When a Ga atom (bonded to 4 O; 3.58 Å from the defect) at interstitial H (charge +1; as a hydroxyl; nearest metals Zn at 2.5 Å, Zn at 2.5 Å, In at 2.6 Å, Zn at 2.7 Å and Ga at 3.1 Å) in a-InGaZnO₄ is calculated with DFT-r2SCAN (remark: not checked against measurements; a learned potential made the glass; includes a lasting rearrangement of the glass; without the cell's charged background, about 0.2 eV higher per unit of positive charge; with the core hole its sign may differ), the initial-state ΔBE(Ga 1s) vs. the Ga mean in the defect-free film is 0.20 eV and the initial-state Ga 1s core-level shift (CLS) from the same atom's binding energy in the pristine structure is 0.04 eV.